First-principles data

PBEsol gives LaZn2 (space group P6/mmm, #191) (shear strain of +1.5% between the [1-100] and [0001] directions) a mean nearest-neighbour distance of 2.827 angstrom, a minimum first-shell coordination distance d_min of La of 3.163 angstrom and a maximum first-shell bond length around lanthanum of 3.506 angstrom.